Calculated properties

When SrCaZr8P12O48 (space group P-1, triclinic) is calculated with r²SCAN, the electrons per atom (filled shells, Zr 4d) is 1.7, the band centre from the valence band top (filled shells, Zr 4d) is -3.78 eV, the electrons per atom (filled shells, P 3p) is 1.0, the band centre from the valence band top (filled shells, P 3p) is -4.91 eV, the electrons per atom (filled shells, O 2p) is 5.0 and the band centre from the valence band top (filled shells, O 2p) is -2.59 eV.

When Ba2F5 (space group Ibam) is calculated with r²SCAN, the electrons per atom (filled shells, Ba 5p) is 5.9, the band centre from the Fermi level (filled shells, Ba 5p) is -8.43 eV, the electrons per atom (filled shells, F 2p) is 5.7 and the band centre from the Fermi level (filled shells, F 2p) is -1.36 eV.

When MnMoO3(SeO3)·H2O (space group P-1) is calculated with r²SCAN+U, the electrons per atom (filled shells, Se 4p) is 2.1, the band centre from the valence band top (filled shells, Se 4p) is -5.92 eV, the electrons per atom (filled shells, O 2p) is 4.8 and the band centre from the valence band top (filled shells, O 2p) is -4.12 eV.

When LiCeCu2P2 (space group P-3m1) is calculated with r²SCAN, the electrons per atom (filled shells, Ce 5d) is 2.2, the electrons per atom (filled shells, Ce 4f) is 1.2, the band centre from the Fermi level (filled shells, Ce 4f) is -0.30 eV, the electrons per atom (filled shells, Cu 3d) is 9.7, the band centre from the Fermi level (filled shells, Cu 3d) is -3.57 eV and the electrons per atom (filled shells, P 3p) is 4.1.

When Mn2FeP3O12 (space group C2/c, monoclinic) is calculated with r²SCAN+U, the electrons per atom (filled shells, O 2p) is 5.1 and the band centre from the valence band top (filled shells, O 2p) is -3.88 eV.

We ran r²SCAN+rVV10 on C11H8IN3O2 (space group P-1, triclinic) and found that its electrons per atom (filled shells, N 2p) is 3.4, its band centre from the valence band top (filled shells, N 2p) is -4.31 eV, its electrons per atom (filled shells, I 5p) is 4.9 and its band centre from the valence band top (filled shells, I 5p) is -1.49 eV.

We ran r²SCAN+rVV10 on ScCa4Te5 (space group I4/mmm, tetragonal) and found that its electrons per atom (filled shells, Sc 3d) is 1.8, its band centre from the Fermi level (filled shells, Sc 3d) is -2.54 eV, its electrons per atom (filled shells, Te 5s) is 1.8, its band centre from the Fermi level (filled shells, Te 5s) is -12.21 eV, its electrons per atom (filled shells, Te 5p) is 5.3 and its band centre from the Fermi level (filled shells, Te 5p) is -3.78 eV.

When Sc4SiTeSe2 (space group P2/m, monoclinic) is calculated with r²SCAN, the electrons per atom (filled shells, Sc 3d) is 1.9, the band centre from the Fermi level (filled shells, Sc 3d) is -2.89 eV, the electrons per atom (filled shells, Si 3p) is 3.4, the band centre from the Fermi level (filled shells, Si 3p) is -2.21 eV, the electrons per atom (filled shells, Te 5s) is 1.7 and the band centre from the Fermi level (filled shells, Te 5s) is -12.72 eV.